## InGaZnO4 in the amorphous phase, O atom (bonded to 1 In, 1 Ga and 2 Zn; to 1 In, 1 Ga and 1 Zn without the defect; 2.37 Å from the defect) at an O vacancy holding one H (charge +1; as H on metal; the missing O was bonded to 1 Ga and 2 Zn; nearest metals Zn at 1.9 Å, Zn at 2.1 Å, Ga at 2.1 Å, Zn at 2.8 Å and In at 3.3 Å)
LAK on r2SCAN geometries results
remark: such values missed their lab check; a learned potential made the glass; includes a lasting rearrangement of the glass
quadrupole coupling C_Q of ¹⁷O: -2.29 MHz